PET-OMat-S (machine-learned potential) run on Mo2Co3 [R-3m] finished: formation energy = 0.2 eV per atom
DFT-HSE06 run on Sb3Cl14Br [No. 87], in the P3Cl14Br lattice (remark: doubtful) finished: hole mass (harmonic mean over directions) = 1.604 m_e